Computed values

IrYSi3(100) slab (I4mm), film thickness 4.2 Å | HSE12s | work function φ 4.45 eV
FePt2, (10-10) film, about 13 Å thick, with Cr for the outermost Fe | DFT (PBEsol) | work function φ 5.17 eV
Ir3Ti(0001) slab (P6_3/mmc), film thickness 8.8 Å | HISS | work function φ 4.69 eV
Pt5Ti3(110) slab (P4/mmm), film thickness 7.0 Å | HSE06 hybrid DFT | work function φ 4.57 eV
Al2Au2MgBa(11-20) slab (P-3m1), film thickness 4.5 Å | r2SCAN meta-GGA | work function φ 3.58 eV
AuTi6As2(10-10) slab (P-62m), film thickness 12.1 Å | r2SCAN meta-GGA | work function φ 4.05 eV
Ag4SiSe4(010) slab (Cm), film thickness 4.4 Å | HSE06 hybrid DFT (remark: doubtful) | work function φ 5.73 eV
GaZr2(10-10) slab (P6_3/mmc), film thickness 8.3 Å | HSE06 hybrid DFT | work function φ 3.78 eV
GaLa4Sb(100) slab (C2/c), film thickness 12.3 Å | HSE06 hybrid DFT | work function φ 2.55 eV
Al3CuPt4(100) slab (Fmmm), film thickness 9.9 Å | DFT-LDA | work function φ 4.97 eV
WSb2S(110) slab (C2/m), film thickness 6.3 Å | DFT (PBEsol) | work function φ 4.44 eV
TaPt5 (Cmmm), (010) surface, 17.7 Å film | r²SCAN+SOC | work function φ 4.90 eV
SnPd8Pt2(001) slab (C2/m), film thickness 17.8 Å | HSE06 hybrid DFT | work function φ 4.94 eV
VTi2WC4(010) slab (C2/m), film thickness 7.5 Å | HSE06 hybrid DFT | work function φ 4.05 eV
Sn3U(111) slab (Pm-3m), film thickness 7.9 Å | DFT (PBEsol) (remark: not the ground state; doubtful) | work function φ 3.97 eV
Sn6AsTe3S2(010) slab (C2/m), film thickness 19.1 Å | vdW-DF-cx | work function φ 4.60 eV
Bi2Ir(001) slab (C2/m), film thickness 11.4 Å | HISS | work function φ 4.07 eV
In4Pd(001) slab (P4/nbm), film thickness 11.6 Å | DFT (PBEsol) | work function φ 3.84 eV
SnInCu2(100) slab (Pmmn), film thickness 8.1 Å | DFT (PBEsol) | work function φ 4.49 eV
V2TiMoO8 (Cmm2), (010) surface, 9.9 Å film | HSE06 hybrid DFT | work function φ 5.40 eV
Ni2AuCu8, (001) film, about 11 Å thick (on the ordered crystal's own axes), with Pt for the outermost Cu | BLYP | work function φ 4.70 eV
In2Au5Sb2(11-20) slab (P-3m1), film thickness 6.1 Å | r2SCAN meta-GGA (remark: doubtful: the cell's symmetry or starting geometry may have kept it from a lower structure) | work function φ 4.68 eV
Au2MgBa(11-20) slab (R-3m), film thickness 14.1 Å | r2SCAN meta-GGA | work function φ 3.07 eV
Au4Si(001) slab (C222_1), film thickness 7.8 Å | DFT (PBEsol) | work function φ 4.99 eV